Calculations on AgZnTe2 (I-42d) with r2SCAN+rVV10 yield a rms displacement at 298 K (Ag, c) of 0.180 Å, a rms displacement at 298 K (Ag, perpendicular to c) of 0.162 Å, a rms displacement at 298 K (Zn, c) of 0.180 Å, a rms displacement at 298 K (Zn, perpendicular to c) of 0.162 Å, a rms displacement at 298 K (Te, c) of 0.158 Å and a rms displacement at 298 K (Te, perpendicular to c) of 0.150 Å. With r2SCAN+rVV10, we obtain for AuAsO2 (C2) a rms displacement at 298 K (Au, a) of 0.093 Å, a rms displacement at 298 K (Au, b) of 0.136 Å, a rms displacement at 298 K (Au, c) of 0.116 Å, a rms displacement at 298 K (As, a) of 0.087 Å, a rms displacement at 298 K (As, b) of 0.112 Å and a rms displacement at 298 K (As, c) of 0.126 Å. Calculations on Bi2Se3 (P21/m) with r2SCAN+rVV10 yield a rms displacement at 298 K (Bi, a) of 0.131 Å, a rms displacement at 298 K (Bi, b) of 0.102 Å, a rms displacement at 298 K (Bi, c) of 0.123 Å, a rms displacement at 298 K (Se, a) of 0.117 Å, a rms displacement at 298 K (Se, b) of 0.105 Å and a rms displacement at 298 K (Se, c) of 0.119 Å. With r²SCAN, we obtain for Ca2BiSbO6 (R3) a rms displacement at 298 K (O, c) of 0.097 Å and a rms displacement at 298 K (O, perpendicular to c) of 0.089 Å. Calculations on Ag2SeS3 (Cc) with r²SCAN yield a rms displacement at 298 K (S, a) of 0.134 Å, a rms displacement at 298 K (S, b) of 0.130 Å and a rms displacement at 298 K (S, c) of 0.146 Å. Calculations on ZnGa4As4S (R3m) with r²SCAN yield a rms displacement at 298 K (Zn, c) of 0.096 Å, a rms displacement at 298 K (Zn, perpendicular to c) of 0.114 Å, a rms displacement at 298 K (Ga, c) of 0.095 Å, a rms displacement at 298 K (Ga, perpendicular to c) of 0.094 Å, a rms displacement at 298 K (As, c) of 0.087 Å and a rms displacement at 298 K (As, perpendicular to c) of 0.089 Å. With r²SCAN, we obtain for BaTiGe2O7 (C2) a rms displacement at 298 K (Ge, a) of 0.065 Å, a rms displacement at 298 K (Ge, b) of 0.071 Å, a rms displacement at 298 K (Ge, c) of 0.063 Å, a rms displacement at 298 K (O, a) of 0.096 Å, a rms displacement at 298 K (O, b) of 0.092 Å and a rms displacement at 298 K (O, c) of 0.094 Å. Calculations on RuP3O9 (P-1) with r²SCAN yield a rms displacement at 298 K (Ru, a) of 0.067 Å, a rms displacement at 298 K (Ru, b) of 0.077 Å, a rms displacement at 298 K (Ru, c) of 0.069 Å, a rms displacement at 298 K (P, a) of 0.079 Å, a rms displacement at 298 K (P, b) of 0.076 Å and a rms displacement at 298 K (P, c) of 0.077 Å. With r2SCAN+rVV10, we obtain for GaPSe2S2 (P1) a rms displacement at 298 K (Ga, a) of 0.104 Å, a rms displacement at 298 K (Ga, b) of 0.105 Å, a rms displacement at 298 K (Ga, c) of 0.103 Å, a rms displacement at 298 K (P, a) of 0.096 Å, a rms displacement at 298 K (P, b) of 0.096 Å and a rms displacement at 298 K (P, c) of 0.091 Å. Calculations on Cu2ZnGeSe2S2 (Fmm2) with r²SCAN yield a rms displacement at 298 K (S, a) of 0.090 Å, a rms displacement at 298 K (S, b) of 0.096 Å and a rms displacement at 298 K (S, c) of 0.092 Å. With r²SCAN, we obtain for InGa2F9 (P321) a rms displacement at 298 K (In, c) of 0.071 Å, a rms displacement at 298 K (In, perpendicular to c) of 0.085 Å, a rms displacement at 298 K (Ga, c) of 0.070 Å, a rms displacement at 298 K (Ga, perpendicular to c) of 0.081 Å, a rms displacement at 298 K (F, c) of 0.110 Å and a rms displacement at 298 K (F, perpendicular to c) of 0.112 Å. With r2SCAN+rVV10, we obtain for HgCd3S4 (Pmn2_1) a rms displacement at 298 K (S, a) of 0.127 Å, a rms displacement at 298 K (S, b) of 0.127 Å and a rms displacement at 298 K (S, c) of 0.128 Å. Calculations on MnP2O7 (P-1) with r2SCAN+U yield a rms displacement at 298 K (O, a) of 0.089 Å, a rms displacement at 298 K (O, b) of 0.089 Å and a rms displacement at 298 K (O, c) of 0.084 Å. Calculations on MnPO4·H2O (C2/c) with r2SCAN+U yield a rms displacement at 298 K (P, a) of 0.065 Å, a rms displacement at 298 K (P, b) of 0.067 Å, a rms displacement at 298 K (P, c) of 0.070 Å, a rms displacement at 298 K (O, a) of 0.085 Å, a rms displacement at 298 K (O, b) of 0.095 Å and a rms displacement at 298 K (O, c) of 0.098 Å. With r2SCAN+rVV10, we obtain for HgO (P3_221) a rms displacement at 298 K (Hg, c) of 0.129 Å, a rms displacement at 298 K (Hg, perpendicular to c) of 0.126 Å, a rms displacement at 298 K (O, c) of 0.143 Å and a rms displacement at 298 K (O, perpendicular to c) of 0.144 Å. Calculations on Cu2InAlSeS3 (P1) with r²SCAN yield a rms displacement at 298 K (S, a) of 0.094 Å, a rms displacement at 298 K (S, b) of 0.095 Å and a rms displacement at 298 K (S, c) of 0.096 Å. Calculations on BeGeAsP (I2_12_12_1) with r²SCAN yield a rms displacement at 298 K (As, a) of 0.074 Å, a rms displacement at 298 K (As, b) of 0.075 Å, a rms displacement at 298 K (As, c) of 0.074 Å, a rms displacement at 298 K (P, a) of 0.075 Å, a rms displacement at 298 K (P, b) of 0.075 Å and a rms displacement at 298 K (P, c) of 0.075 Å. With r²SCAN, we obtain for Li2ZnGeS4 (Pc) a rms displacement at 298 K (Li, a) of 0.144 Å, a rms displacement at 298 K (Li, b) of 0.142 Å, a rms displacement at 298 K (Li, c) of 0.141 Å, a rms displacement at 298 K (Zn, a) of 0.113 Å, a rms displacement at 298 K (Zn, b) of 0.112 Å and a rms displacement at 298 K (Zn, c) of 0.115 Å. With r2SCAN+rVV10, we obtain for Sr5As2OSe (Cmc2_1) a rms displacement at 298 K (O, a) of 0.092 Å, a rms displacement at 298 K (O, b) of 0.134 Å, a rms displacement at 298 K (O, c) of 0.120 Å, a rms displacement at 298 K (Se, a) of 0.098 Å, a rms displacement at 298 K (Se, b) of 0.114 Å and a rms displacement at 298 K (Se, c) of 0.114 Å. With r²SCAN, we obtain for CaBi2HfO6 (R3) a rms displacement at 298 K (O, c) of 0.098 Å and a rms displacement at 298 K (O, perpendicular to c) of 0.100 Å. With r²SCAN, we obtain for NbO2F (Cc) a rms displacement at 298 K (Nb, a) of 0.071 Å, a rms displacement at 298 K (Nb, b) of 0.070 Å, a rms displacement at 298 K (Nb, c) of 0.072 Å, a rms displacement at 298 K (O, a) of 0.101 Å, a rms displacement at 298 K (O, b) of 0.117 Å and a rms displacement at 298 K (O, c) of 0.114 Å. With r2SCAN+rVV10, we obtain for Ge3Te2Se (P3m1) a rms displacement at 298 K (Ge, c) of 0.108 Å, a rms displacement at 298 K (Ge, perpendicular to c) of 0.113 Å, a rms displacement at 298 K (Te, c) of 0.104 Å, a rms displacement at 298 K (Te, perpendicular to c) of 0.091 Å, a rms displacement at 298 K (Se, c) of 0.106 Å and a rms displacement at 298 K (Se, perpendicular to c) of 0.101 Å. Calculations on MgHg2S3 (Cmc2_1) with r2SCAN+rVV10 yield a rms displacement at 298 K (S, a) of 0.132 Å, a rms displacement at 298 K (S, b) of 0.132 Å and a rms displacement at 298 K (S, c) of 0.135 Å. Calculations on CdGa4As4Se (R3m) with r²SCAN yield a rms displacement at 298 K (Cd, c) of 0.113 Å, a rms displacement at 298 K (Cd, perpendicular to c) of 0.141 Å, a rms displacement at 298 K (Ga, c) of 0.098 Å, a rms displacement at 298 K (Ga, perpendicular to c) of 0.097 Å, a rms displacement at 298 K (As, c) of 0.092 Å and a rms displacement at 298 K (As, perpendicular to c) of 0.091 Å. With r²SCAN, we obtain for BaBiRuO6 (P312) a rms displacement at 298 K (O, c) of 0.110 Å and a rms displacement at 298 K (O, perpendicular to c) of 0.103 Å. Calculations on β-Ti(H2PO4)(PO4) with r2SCAN+rVV10 yield a rms displacement at 298 K (Ti, a) of 0.069 Å, a rms displacement at 298 K (Ti, b) of 0.069 Å, a rms displacement at 298 K (Ti, c) of 0.080 Å, a rms displacement at 298 K (H, a) of 0.180 Å, a rms displacement at 298 K (H, b) of 0.227 Å and a rms displacement at 298 K (H, c) of 0.182 Å. Calculations on MgTaNbO6 (P21212) with r²SCAN yield a rms displacement at 298 K (Nb, a) of 0.056 Å, a rms displacement at 298 K (Nb, b) of 0.059 Å, a rms displacement at 298 K (Nb, c) of 0.059 Å, a rms displacement at 298 K (O, a) of 0.072 Å, a rms displacement at 298 K (O, b) of 0.075 Å and a rms displacement at 298 K (O, c) of 0.075 Å. Calculations on low-cristobalite AlPO4 (C2221) with r²SCAN yield a rms displacement at 298 K (Al, a) of 0.097 Å, a rms displacement at 298 K (Al, b) of 0.098 Å, a rms displacement at 298 K (Al, c) of 0.099 Å, a rms displacement at 298 K (P, a) of 0.096 Å, a rms displacement at 298 K (P, b) of 0.091 Å and a rms displacement at 298 K (P, c) of 0.097 Å. Calculations on Na2ZnGeO4 (Pc) with r²SCAN yield a rms displacement at 298 K (Ge, a) of 0.081 Å, a rms displacement at 298 K (Ge, b) of 0.080 Å, a rms displacement at 298 K (Ge, c) of 0.078 Å, a rms displacement at 298 K (O, a) of 0.107 Å, a rms displacement at 298 K (O, b) of 0.107 Å and a rms displacement at 298 K (O, c) of 0.099 Å. With r2SCAN+U, we obtain for SrFeRuO6 (P312) a rms displacement at 298 K (O, c) of 0.097 Å and a rms displacement at 298 K (O, perpendicular to c) of 0.088 Å. Calculations on SrBiMnFeO6 (R3) with r2SCAN+U yield a rms displacement at 298 K (Sr, c) of 0.079 Å, a rms displacement at 298 K (Sr, perpendicular to c) of 0.076 Å, a rms displacement at 298 K (Bi, c) of 0.068 Å, a rms displacement at 298 K (Bi, perpendicular to c) of 0.084 Å, a rms displacement at 298 K (Mn, c) of 0.053 Å and a rms displacement at 298 K (Mn, perpendicular to c) of 0.056 Å. Calculations on CuAs2O6 (C2/m) with r²SCAN yield a rms displacement at 298 K (Cu, a) of 0.088 Å, a rms displacement at 298 K (Cu, b) of 0.067 Å, a rms displacement at 298 K (Cu, c) of 0.080 Å, a rms displacement at 298 K (As, a) of 0.053 Å, a rms displacement at 298 K (As, b) of 0.057 Å and a rms displacement at 298 K (As, c) of 0.067 Å.